- monoclinic In₂Al₃P₃As₂ (Cm): r2SCAN energy of formation -0.56 eV/atom
- rhombohedral SnSiGe₂ (R3m), scandium at the tin position (ScSn) (site 2 of 2), sublattice concentration 1/8: PBEsol lattice constant a 4.060 Å, lattice constant c 41.52 Å, mean distance from the doped site to its 4 nearest neighbours 2.632 Å, change in volume per atom -0.586 %
- Ac2MnNiO6 (C2/m), neutral Ni-on-Mn antisite, 40-atom cell, from the pure elements: r2SCAN defect formation energy 3.66 eV
- Nb5Ge (Cmmm), (010) surface, 6.8 Å film: HSE06 (remark: doubtful: it includes the strain energy of another functional's geometry) surface energy 2.83 J/m2